When BaIrGeO6 (space group P312) (+2% biaxial strain in the (0001) plane, other dimensions held) is calculated with PBEsol, the density of states within about 0.2 eV of the Fermi level is 0.618 states/eV per atom, the spin polarisation near the Fermi level is 32.88 % and the largest spin moment on one atom is 0.956 μB.

We ran r2SCAN on orthorhombic As4B2In3Sb (space group Imm2) (uniaxial strain ε = -3.6% along [100]) and found that its volume is 23 Å³ per atom.

When cubic intermetallic Rh7Zn (space group Fm-3m) is calculated with GFN1-xTB (tight binding), the lowest optical phonon at the zone centre (negative if imaginary) is 76.20 cm⁻¹.

We ran PET-OMat-S (machine-learned potential) on hexagonal platinum silicide (Pt2Si3) (space group P63/mmc) and found that its volume is 16 Å³ per atom.

When trigonal Nb2S4Se2W (space group P3m1) is calculated with mBEEF, the density of states within about 0.2 eV of the Fermi level is 0.668 states/eV per atom.

When tetragonal potassium sodium manganese hydride (KNaMnH6) (space group P42/mmc) is calculated with LDA, the mean electron effective mass is 1.59 electron masses.

When PuGa3 (space group Pm-3m) is calculated with PBEsol+SOC, the density of states within about 0.4 eV of the Fermi level is 1.082 states/eV per atom, the largest spin moment on one atom is 4.693 μB and the largest orbital moment on one atom, in size is 1.931 μB.

When trigonal MnO6RaTe (space group P312) is calculated with SCAN, the lowest optical phonon at the zone centre (negative if imaginary) is 73.41 cm⁻¹.

We ran PET-OMat-S (machine-learned potential) on trigonal barium vanadium oxide (Ba5V5O14) (space group P-3m1) (at p = 8 GPa) and found that its volume is 14 Å³ per atom.

We ran PBEsol on cubic copper nitride (Cu4N) (space group Pm-3m) (using the Co4N cell parameters) and found that its bulk modulus is 274 GPa.

We ran r2SCAN on rhombohedral Cl3Si (space group R-3) (at p = 0.5 GPa) and found that its theoretical smallest direct gap is 5.771 eV.

When ErZrCo2 (space group Fm-3m) (-1.5% biaxial strain in the (110) plane) is calculated with HISS, the density of states within about 0.2 eV of the Fermi level is 0.332 states/eV per atom, the spin polarisation near the Fermi level is 41.20 % and the largest spin moment on one atom is 2.741 μB.